| Compound | Symmetry | Case | Theory | Remark | Result |
|---|---|---|---|---|---|
| short-circuited MoSi2(001)/HfO2(001)/MoSi2(001) capacitor with a ferroelectric Pca2_1 film and Si-terminated electrodes | - | 8 cation planes thick, tetragonal MoSi2 strained to fit the film, abrupt single-domain model, polarization counted from cubic fluorite | PBEsol on r2SCAN+rVV10 geometries | not checked against measurements | electric field across the film thickness (negative when opposing the polarisation) 5.2 MV/cm |
| α-cristobalite SiO2(101) with 4.9 single silanols per nm² | - | etch step (*O)3Si(OH) + HF(g) + NH3(g) → (*O)3SiF + H2O(g) + NH3(g) (HF replacing OH, with NH3 as the proton's relay), 1.63 nm² cell | rev-vdW-DF2//r2SCAN+rVV10 | r2SCAN+rVV10 missed its lab check on barriers; a higher saddle may lie on the way; the saddle covers only a later part of the step | transition state energy with respect to the separated reactants -0.57 eV |
| InAl3P4 | P-43m | interstitial Ti, an ordered alloy | r2SCAN with HSE06 band edges | a lower state may be missing; such peaks were too low in GaN | PL band maximum ħω_max for radiative capture of a CBM electron in charge state +2 1.37 eV |
| gas-phase adduct of Ga(CH3)2(OH) with H2O preceding protonolysis to Ga(CH3)(OH)2 and CH4 | - | singlet state | ωB97X-D3(BJ) | - | S_rel (298 K, 1 bar, separated reactants as zero) -141.9 J/(mol K); Hirshfeld partial charge summed over the first reactant's atoms -0.14 e |
| the reaction Zn(C2H5)2* → Zn(C2H5)* + C2H5* on Ir(111) precovered with 2.5 Me-amd per nm² | - | 1.61 nm² cell, Me-amd: N,N'-dimethylacetamidinate | harmonic transition-state theory on rev-vdW-DF2 | this method missed its lab check on clean surfaces' barriers; the saddle is mainly another motion than the bond's breaking; may be too fast, as any rise to the separated fragments isn't counted | log₁₀ of the reaction probability per gas-surface collision at 300 °C, without blocking by the layer 0.0 |
| hydroxylated MgO(111), with 13.1 bridging OH per nm² | - | reaction O-H* + SiH3(NiPr2) → O-SiH3* + HNiPr2 (first ligand exchange), simulation cell of area 0.91 nm² | RPBE//r2SCAN+rVV10 | r2SCAN+rVV10 missed its lab check on barriers; a higher saddle may lie on the way; a lower path may exist | activation energy, taken as the largest minimum-to-saddle rise 1.38 eV; TS energy relative to isolated reactants 1.74 eV; Ea,rev, largest minimum-to-saddle rise 2.14 eV; maximum rise in energy from any state to a later one on the full reaction and desorption profile 1.74 eV |
| gaseous TaHF | - | name: fluorohydridotantalum | binary-encounter-Bethe (BEB) theory on G0W0 levels//ωB97X-D3(BJ) | not checked against measurements; a ground state's spin is unsure | maximum total ionisation cross section by electron impact 7.63 Å²; electron energy at the ionization cross section maximum 68 eV |
| elementary step Si2Cl6* → 2 SiCl3* on a tetragonal MoSi2(112) slab with Si termination and 6.5 Cl/nm² preadsorbed | - | A = 1.24 nm² | harmonic transition-state theory on optB88-vdW//rev-vdW-DF2 | the same calculation in rev-vdW-DF2 missed its lab check on clean surfaces' barriers; the surface itself rearranges; the layer rearranges into a higher form than its reference, and a lower one may exist; may include a further rebuilding of the surface; a lower path, on which other bonds change too, may exist; may be too fast, as any rise to the separated fragments isn't counted | log10(kf/s⁻¹) at 200 °C -27.2; log10(kf/s⁻¹) at 300 °C -20.6; log10(kf/s⁻¹) at 400 °C -15.9; log₁₀ of the reaction probability per gas-surface collision at 300 °C, without blocking by the layer -31.5 |
| gaseous HfCl2Br2 | - | name: dibromodichlorohafnium | binary-encounter-Bethe (BEB) theory on G0W0 levels//ωB97X-D3(BJ) | not checked against measurements | total electron-impact ionization cross section at 100 eV 17.8 Å²; total electron-impact ionization cross section at 200 eV 13.5 Å²; total electron-impact ionization cross section at 500 eV 7.67 Å²; total electron-impact ionization cross section at 1000 eV 4.58 Å² |
| amorphous indium gallium zinc oxide with an atomic ratio of In:Ga:Zn = 3:1:1 | - | O atom (bonded to 4 In; 3.57 Å from the defect) at an O vacancy (charge 0; the missing O was bonded to 4 In; nearest metals In at 1.8 Å, In at 1.9 Å, In at 2.3 Å, In at 2.8 Å and Zn at 3.8 Å) | DFT (r2SCAN) | such values missed their lab check; a learned potential made the glass; the structure isn't a minimum in HSE06; includes a lasting rearrangement of the glass | electric quadrupole coupling constant C_Q of the O-17 nucleus 2.15 MHz; η (EFG) 0.40 |
| TiAl3 | I4/mmm | I trapped at a vacancy of Al, the lowest of the inequivalent Al sites, I next to 4 Ti and 8 Al, including the vacancy's formation, I taken from I2 gas, removed Al referred to the pure element | r2SCAN+rVV10 on rescaled r2SCAN geometries | not checked against measurements | energy of solution ΔE_sol (ZPE not included) 1.98 eV; solution energy E_sol with r²SCAN ZPE 2.00 eV |
| beta-Ga2O3 | C2/m | Nb on Ga's site, on the Ga site with 6 O neighbours at a mean 2.00 Å, net spin 0 μB at charge +2 and 1 μB at charge +1 | DFT (r2SCAN) | such values missed their lab check | reorganisation energy λ for q = +2, starting at the q = +1 equilibrium geometry 0.99 eV; Huang–Rhys factor S for relaxation in charge state +2 from the geometry of charge state +1 20; ħω_eff, charge state q = +2, along the +2/+1 configuration coordinate 43 meV; ħω_eff, charge state q = +1, along the +2/+1 configuration coordinate 42 meV |
| the reaction Al(CH3)F2* → Al(CH3)F* + F* on Al/Ru-terminated RuAl(110) | - | - | rev-vdW-DF2 | this method puts whole depositions too far uphill | ΔE_rxn (species adsorbed separately) 0.57 eV |
| Co at the (21-31) twin boundary in hcp Ru | - | substituting for Ru, 3.21 solute atoms per nm² | LDA + Landauer transport | the same calculation in r2SCAN missed its lab check on pure metals' clean boundaries; what a magnetic solute adds depends strongly on the functional; the functionals differ on the solute's moment; may not be converged; its magnetic state is unsure | spin-up specific resistance 1.52 fΩ m²; AR_↓ 1.52 fΩ m² |
| gaseous nitric acid (HNO3) | - | O atom (bonded to H and N), isolated molecule | CCSD(T) with a fixed core hole on r2SCAN+rVV10 geometries | - | ΔBE(O 1s) vs. gas-phase H2O (reference O bonded to 2 H) 1.42 eV |
| fluorinated α-Al2O3(0001) with 5.1 terminal F and 5.1 bridging F per nm² | - | recoil ejection of AlF from the surface, outward-normal kick to the whole AlF group incl. shared ligands, 5 Al-O and 2 F-Al bonds to the surface, Al 3.24 Å below the highest atom, 1.37 nm² cell, 0 K | r2SCAN molecular dynamics | not checked against measurements | estimated outward kinetic energy of the ejected AlF2 after a recoil of 33.07 eV 0.34 eV; estimated outward kinetic energy of the ejected AlF after a recoil of 34.12 eV 1.89 eV; estimated outward kinetic energy of the ejected AlF after a recoil of 49.69 eV 25.74 eV |